gaseous ZnMe(NC4H8), name: methyl(pyrrolidino)zinc by binary-encounter-Bethe (BEB) theory on Hartree-Fock orbitals with an ωB97M-V threshold (remark: not checked against measurements) -> Maxwellian-averaged ionization rate coefficient at an electron temperature of 2 eV 7.2e-16 m³/s, Maxwellian-averaged ionization rate coefficient at an electron temperature of 3 eV 4.5e-15 m³/s, Maxwellian-averaged ionization rate coefficient at an electron temperature of 5 eV 2.5e-14 m³/s, Maxwellian-averaged ionization rate coefficient at an electron temperature of 10 eV 1.2e-13 m³/s
gas-phase reaction e + MoH2F3 → MoHF3 + H⁺ + 2e by ωB97M-V//ωB97X-D3(BJ) (remark: not checked against measurements) -> thermochemical threshold Eth(0 K) 15.17 eV
H⁻ + GeH2(CF3)⁺ ion-pair channel of gas-phase GeH3(CF3) under electron impact by ωB97M-V//ωB97X-D3(BJ) (remark: not checked against measurements) -> thermochemical threshold Eth(0 K) 11.18 eV
180° domain wall on the (11-20) plane in wurtzite Al0.333Sc0.333Ga0.333N, (11-20) armchair IDB, one 240-site random-alloy cell by LDA on r2SCAN+rVV10 geometries (remark: not checked against measurements) -> domain wall formation energy per unit area 202 mJ/m², mean Eb for domain wall motion by one step, wall kept flat 189 mJ/m²
rutile TiO2 with 2 Al for Ti and 1 O vacancy in 16 formula units, lowest arrangement found, (110) film at -2% biaxial strain, space group Fmm2, the ideal rutile cell's axes a ≤ b by r2SCAN+rVV10 (remark: not checked against measurements; the rutile cell can't hold a distortion that may lower it; for one orientation of the dopants) -> length of lattice vector a 4.560 Å, lattice parameter b 4.560 Å, lattice parameter c 2.882 Å, V/Z 29.92 Å^3, max(abs(α − 90°), abs(β − 90°), abs(γ − 90°)) 3.1 deg
SiCl2F2 adsorbate on the silicon-terminated (111) face of TiSi2 in the C54 structure by detailed balance with unit sticking on optB88-vdW//rev-vdW-DF2 (remark: the same calculation in rev-vdW-DF2 missed its lab check on binding energies) -> log10(k_des/s⁻¹) at 200 °C 12.3, log10(k_des/s⁻¹) at 300 °C 12.8, log10(k_des/s⁻¹) at 400 °C 13.2
diamond cubic Si in Fd-3m, Sc on Si's site, charge -1, no free-carrier scattering by r2SCAN + T-matrix and Boltzmann transport (remark: this method missed its lab check on dopants that give free carriers; its structure depends on the supercell's size) -> defect concentration giving ΔκL/κL,0 = −10% at 300 K 2.5e+18 cm⁻³, defect concentration giving ΔκL/κL,0 = −50% at 300 K 5.2e+19 cm⁻³
amorphous InGaZnO4 of low density (5.24 g/cm³), Zn atom (neighbours O at 1.83, 1.91 and 2.08 Å; nearest metal Ga at 2.68 Å; 2.15 Å from the defect) at an O vacancy (charge +1; the missing O was bonded to 2 Ga and 2 Zn; nearest metals Ga at 1.7 Å, Zn at 2.1 Å, Zn at 2.3 Å, Ga at 2.6 Å and Zn at 3.5 Å) by LAK on r2SCAN geometries (remark: a learned potential made the glass; the structure isn't a minimum in HSE06; this form is never the stable one in HSE06) -> site-projected s spin magnetisation (PAW sphere) 0.006 electrons, p spin population ρp inside the atom's PAW sphere 0.018 electrons, on-site d spin population (PAW sphere) 0.015 electrons
alpha-Al2O3, point defect Co_{i}, overall spin moment 2 μB when the defect charge is +3, 3 μB when it is +2, metastable arrangement when it is +3 by DFT (r2SCAN) (remark: a lower electronic state was found; such barriers missed their lab check, and real ones can be far lower) -> Eb,p (classical, CC diagram, q = +2 before capture) 0.07 eV, non-radiative hole-capture barrier by Marcus theory, starting from charge state +2 0.08 eV
Cl/Si(001)-(2×1), neutral Sn atom on Si's site, 2.36 nm² slab cell by rev-vdW-DF2//r2SCAN+rVV10 (remark: r2SCAN+rVV10 missed its lab check) -> E(top layer) − E(layer 9) -0.12 eV, E_seg(9→2), negative = favourable -0.12 eV, segregation energy from layer 9 to layer 3 (between dimer rows), negative if favorable -0.21 eV, segregation energy from the ninth to the third atomic layer (under a dimer row), negative if favourable 0.03 eV, ΔE(9→4) between dimer rows, negative when favorable -0.18 eV, ΔE_seg (L9 → L4, sub-dimer-row site), <0 favourable 0.12 eV
Ruddlesden-Popper Ca3Hf2O7, (001) film at 0% biaxial strain, space group Cmc21, the ideal Ruddlesden-Popper cell's axes a ≤ b by DFT (LDA) (remark: not checked against measurements) -> mean Hf polar displacement ⟨ua⟩ 0.037 Å, average b-axis polar displacement of hafnium atoms 0.037 Å, mean polar displacement Δ_Hf along c 0.000 Å, ionic polarisation using formal charges 13.8 μC/cm2
CNH2 on Ru/Si-terminated RuSi(110) (CsCl prototype) by rev-vdW-DF2 -> net adsorbate charge (Bader partitioning of the electron density) -0.85 e, work function change upon adsorption at one adsorbate per 0.97 nm² -0.83 eV, highest harmonic vibrational frequency of the adsorbate 3448 1/cm
hydroxylated anatase TiO2(001), with 4.7 terminal OH per nm², N atom (in C8H25HfN4; bonded to 2 C and Hf; one of 2 alike) of reacted Hf(NMe2)4 (turned into C8H25HfN4 (with H from the slab, on O and Ti)), coverage 0.78 per nm² by r2SCAN on r2SCAN+rVV10 geometries (remark: the real surface's full reconstruction is left out; other products may be lower) -> Bader atomic charge q(N) in the electronic ground state -1.28 e, Bader charge of N with the core hole (hole charge included) -1.20 e, number of electrons gained by the adsorbate on core-hole formation from Bader analysis, which overestimates the charge transfer 0.18, spread of initial-state N 1s binding-energy shifts over like sites (maximum minus minimum) 0.25 eV
α-Ga2O3, point defect As_{Ga}, direction-averaged, at a neutral defect density of 1e20 cm^-3 by r2SCAN + T-matrix and Boltzmann transport (remark: this method missed its lab check; may not be converged in the phonon mesh) -> thermal conductivity (lattice part, 200 K) 22.1 W/(m·K), thermal conductivity (lattice part, 400 K) 10.5 W/(m·K), thermal conductivity (lattice part, 600 K) 7.03 W/(m·K)
Ca1 F2 in Fm-3m, point defect As_{Ca} by r2SCAN with HSE06 band edges (remark: the host's gap may be too narrow) -> transition level ε(+/0) measured from the VBM 5.81 eV, transition level ε(+/0) measured down from the CBM 3.63 eV, transition level ε(0/-) measured from the VBM 6.30 eV, transition level ε(0/-) measured down from the CBM 3.14 eV
unfunctionalized Cu2O(111), ordered monolayer of the amine C6H7N (R-NH2 → RNH2*, R = phenyl), surface density 4.84 molecules per nm², 3 in each cell by rev-vdW-DF2 (remark: this kind of calculation missed its lab check; a non-stoichiometric surface may be more stable; not every molecule is bonded to the surface; includes a rearrangement of the surface) -> SAM thickness (uncoated surface's top atom to molecules' top atom, H atoms excluded) 5.3 Å
H-loss channel forming GaCl⁻ in DEA to gaseous GaHCl by r2SCAN-D4//ωB97X-D3(BJ) (remark: not checked against measurements) -> thermochemical threshold Eth(0 K) 0.80 eV
Ir in Fm-3m, migration of a substitutional In impurity atom into a neighboring V_Ir, jump vector (0, 0.5, 0.5) in fractional coordinates, jump length 2.72 Å by DFT (r2SCAN) (remark: not checked against measurements) -> forward hop barrier 0.72 eV
the gas-phase ligand exchange B(CH3)3 + BH3 → BH(CH3)2 + BH2CH3 by PBE0-D3(BJ)//ωB97X-D3(BJ) (remark: not checked against measurements) -> heat of reaction ΔH at 298 K -5.7 kJ mol⁻¹
gas-phase dissociative ionization e⁻ + Zr(iPr)Cl3 → Zr(iPr)Cl2 + Cl⁺ + 2 e⁻ by ωB97M-V//ωB97X-D3(BJ) (remark: not checked against measurements) -> thermochemical threshold Eth(0 K) 18.02 eV
surface reaction AlCl(ads) + H(ads) → Al(ads) + HCl(ads) on Rh(111) by rev-vdW-DF2 (remark: this method puts whole depositions too far uphill) -> surface reaction energy ΔE, each adsorbate in its own cell 2.03 eV
initially bare CoSi2(111), ending in a Si-Co-Si trilayer, after adsorbing 3.6 H per nm², lateral cell area of 1.10 nm² by r2SCAN+rVV10 -> N_broken (back bonds, per cell) 0.0
Ge4 Y5 in Cmce, r2SCAN-optimized geometry with lattice parameters b < c < a by LAK -> ρλ along the a axis at constant λ 321 ×10⁻¹⁶ Ω m², ρλ along the b axis at constant λ 24.9 ×10⁻¹⁶ Ω m², product of bulk resistivity and electron mean free path for current along c, with constant mean free path 23.9 ×10⁻¹⁶ Ω m², ρλ product (constant mean free path, from the direction-averaged conductivity) 35.3 ×10⁻¹⁶ Ω m²
NH2NH(a) → NH2N(a) + H(a) on the Mo(321) facet by r2SCAN+rVV10//rev-vdW-DF2 (remark: the same calculation in rev-vdW-DF2 missed its lab check) -> activation barrier relative to the adsorbed reactant 0.89 eV